HSE06//r²SCAN+rVV10 run on 4H-SiC(0001), with one H on each top Si atom, after adsorbing 2.0 O per nm², removal of one surface atom as CO2(g), 0.98 nm² cell (remark: not checked against measurements; a rebuilt layer, which a real surface needn't reach; an upper bound; on the hexagonally stacked one of this polytype's two terraces) finished: lowest removal energy found among the sites, with any ligands supplied by the surface = 7.10 eV
r²SCAN+rVV10 run on initially bare α-Al2O3(0001), after replacing 5.1 O per nm² by 2 Br each, removal of one surface atom as AlBr3(g), 1.37 nm² cell (remark: not checked against measurements; a rebuilt layer, which a real surface needn't reach; an upper bound) finished: lowest removal energy found among the sites, with any ligands supplied by the surface = 0.81 eV
RPBE//r²SCAN+rVV10 run on initially clean m-ZrO2(-111) after O → 2 Br exchange at 6.8 O sites per nm², removal of one surface atom as ZrBr4(g), lateral cell area of 1.33 nm² (remark: not checked against measurements; a rebuilt layer, which a real surface needn't reach; an upper bound) finished: lowest removal energy found among the sites, with any ligands supplied by the surface = -1.25 eV
r²SCAN+rVV10 run on Ru(0001) surface with a (2×2) quarter-monolayer oxygen overlayer at hcp sites and 4.0 subsequently adsorbed chlorine atoms per nm², removal of one surface atom as RuO2Cl2(g), lateral cell area of 1.01 nm² (remark: not checked against measurements; a rebuilt layer, which a real surface needn't reach; an upper bound) finished: lowest removal energy found among the sites, with any ligands supplied by the surface = 9.42 eV
r²SCAN+rVV10 run on rearranged configuration of a-InGaZnO4 with surface OH after HF adsorption at 5.2 molecules/nm², removal of one surface atom as ZnF2(g), lateral cell area of 1.16 nm² (remark: not checked against measurements; a rebuilt layer, which a real surface needn't reach; an upper bound; one patch of a glass that a learned potential made) finished: lowest removal energy found among the sites, with any ligands supplied by the surface = 3.69 eV
r²SCAN+rVV10 run on GaN(0001) surface with 3/4 ML OH and 1/4 ML H2O atop Ga, after substitution of F for 2.9 OH per nm², removal of one surface atom as GaF3(g), lateral cell area of 1.05 nm² (remark: not checked against measurements; an upper bound; the polar slab has an unscreened field; the starting surface has a lower form) finished: lowest removal energy found among the sites, with any ligands supplied by the surface = 7.60 eV
rev-vdW-DF2//r²SCAN+rVV10 run on Mo(110), with half a layer of O in threefold hollows (2×1), after adsorbing 7.2 Cl per nm², removal of one surface atom as MoOCl4(g), 1.12 nm² cell (remark: not checked against measurements; a rebuilt layer, which a real surface needn't reach; an upper bound) finished: lowest removal energy found among the sites, with any ligands supplied by the surface = 5.06 eV
RPBE//r²SCAN+rVV10 run on initially clean InP(110) after adsorption of 20.4 F atoms per nm², removal of one surface atom as PF3(g), lateral cell area of 1.47 nm² (remark: not checked against measurements; a rebuilt layer, which a real surface needn't reach; an upper bound) finished: lowest removal energy found among the sites, with any ligands supplied by the surface = -0.49 eV
r²SCAN+rVV10 run on rearranged hexagonal La2O3(0001) surface, hydroxylated with OH groups, with 7.5 Br/nm² substituted one-for-one for OH, removal of one surface atom as LaBr3(g), lateral cell area of 1.20 nm² (remark: not checked against measurements; a rebuilt layer, which a real surface needn't reach; an upper bound) finished: lowest removal energy found among the sites, with any ligands supplied by the surface = 6.34 eV
r²SCAN+rVV10 run on initially unpassivated aluminum (111) surface with chlorine adsorbed to an areal density of 7.3 atoms/nm², removal of one surface atom as AlCl(g), lateral cell area of 0.83 nm² (remark: not checked against measurements; a rebuilt layer, which a real surface needn't reach; an upper bound) finished: lowest removal energy found among the sites, with any ligands supplied by the surface = 2.56 eV
rev-vdW-DF2//r²SCAN+rVV10 run on rearranged form of bare β-Ga2O3(010), after replacing 2.9 O per nm² by 2 Br each, removal of one surface atom as GaBr3(g), 1.37 nm² cell (remark: not checked against measurements; a rebuilt layer, which a real surface needn't reach; an upper bound) finished: lowest removal energy found among the sites, with any ligands supplied by the surface = 3.28 eV
RPBE//r²SCAN+rVV10 run on bare buckled-dimer Ge(100), p(2×2) cell, following chlorine adsorption to 12.5 × 10¹⁴ cm⁻², removal of one surface atom as GeCl2(g), lateral cell area of 1.28 nm² (remark: not checked against measurements; a rebuilt layer, which a real surface needn't reach; an upper bound) finished: lowest removal energy found among the sites, with any ligands supplied by the surface = 0.54 eV
RPBE//r²SCAN+rVV10 run on initially clean NiAl(110) after adsorption of 8.7 O atoms per nm², removal of one surface atom as Ni(g), lateral cell area of 0.92 nm² (remark: not checked against measurements; a rebuilt layer, which a real surface needn't reach; an upper bound; r2SCAN+rVV10's magnetism here may be an artefact) finished: lowest removal energy found among the sites, with any ligands supplied by the surface = 3.80 eV
RPBE//r²SCAN+rVV10 run on initially bare Si(100), with buckled dimers (p(2×2)), after adsorbing 13.5 Cl per nm², removal of one surface atom as SiCl2(g), 1.18 nm² cell (remark: not checked against measurements; a rebuilt layer, which a real surface needn't reach; an upper bound) finished: lowest removal energy found among the sites, with any ligands supplied by the surface = 0.87 eV
rev-vdW-DF2//r²SCAN+rVV10 run on Si0.5Ge0.5(100)-(2×1), with one H on each dimer atom, after adsorbing 0.8 HCl per nm², removal of one surface atom as SiH2(g), 1.23 nm² cell (remark: not checked against measurements; a rebuilt layer, which a real surface needn't reach; an upper bound; one random arrangement of the alloy) finished: lowest removal energy found among the sites, with any ligands supplied by the surface = 4.34 eV
HSE06//r²SCAN+rVV10 run on fluorinated rutile SnO2(110), with 4.7 terminal F and 4.7 bridging F per nm², after adsorbing 4.7 HF per nm², removal of one surface atom as SnF4(g), 1.29 nm² cell (remark: not checked against measurements; a rebuilt layer, which a real surface needn't reach; an upper bound; sensitive to the slab's thickness) finished: lowest removal energy found among the sites, with any ligands supplied by the surface = 0.99 eV
RPBE//r²SCAN+rVV10 run on initially unpassivated copper (111) surface with hydrogen adsorbed to an areal density of 18.2 atoms/nm², removal of one surface atom as CuH(g), lateral cell area of 0.66 nm² (remark: not checked against measurements; an upper bound) finished: lowest removal energy found among the sites, with any ligands supplied by the surface = 2.93 eV
HSE06//r²SCAN+rVV10 run on initially clean anatase TiO2(101) after adsorption of 3.4 HF/nm², removal of one surface atom as H2O(g), lateral cell area of 1.16 nm² (remark: not checked against measurements; a rebuilt layer, which a real surface needn't reach; an upper bound) finished: lowest removal energy found among the sites, with any ligands supplied by the surface = 0.86 eV
RPBE//r²SCAN+rVV10 run on initially bare TiN(100), after adsorbing 22.4 F per nm², removal of one surface atom as NF3(g), 0.71 nm² cell (remark: not checked against measurements; a rebuilt layer, which a real surface needn't reach; an upper bound; the slab may be too thin) finished: lowest removal energy found among the sites, with any ligands supplied by the surface = 10.64 eV
RPBE//r²SCAN+rVV10 run on initially bare monoclinic HfO2(-111), after adsorbing 6.9 HBr per nm², removal of one surface atom as HfBr4(g), 1.31 nm² cell (remark: not checked against measurements; a rebuilt layer, which a real surface needn't reach; an upper bound) finished: lowest removal energy found among the sites, with any ligands supplied by the surface = 0.50 eV
rev-vdW-DF2//r²SCAN+rVV10 run on initially unpassivated platinum (110) surface with chlorine adsorbed to an areal density of 4.6 atoms/nm², removal of one surface atom as PtCl2(g), lateral cell area of 0.87 nm² (remark: not checked against measurements; an upper bound; its electronic state is in doubt; r2SCAN+rVV10's magnetism here may be an artefact) finished: lowest removal energy found among the sites, with any ligands supplied by the surface = 4.98 eV
RPBE//r²SCAN+rVV10 run on (10-10)-oriented β-phase Si3N4, starting from a bare surface, with 6.0 adsorbed Cl per square nanometer, removal of one surface atom as SiCl4(g), lateral cell area of 1.32 nm² (remark: not checked against measurements; a rebuilt layer, which a real surface needn't reach; an upper bound) finished: lowest removal energy found among the sites, with any ligands supplied by the surface = 3.89 eV
r²SCAN+rVV10 run on (111) surface of cubic bixbyite Y2O3, initially clean, following adsorption of 4.6 HF nm⁻², removal of one surface atom as H2O(g), lateral cell area of 1.94 nm² (remark: not checked against measurements; a rebuilt layer, which a real surface needn't reach; an upper bound) finished: lowest removal energy found among the sites, with any ligands supplied by the surface = 1.87 eV
r²SCAN+rVV10 run on otherwise clean, siloxane-terminated (0001) surface of α-quartz SiO2 at an adsorbed HBr coverage of 1.4 nm⁻², removal of one surface atom as H2O(g), lateral cell area of 1.44 nm² (remark: not checked against measurements; a rebuilt layer, which a real surface needn't reach; an upper bound) finished: lowest removal energy found among the sites, with any ligands supplied by the surface = 5.19 eV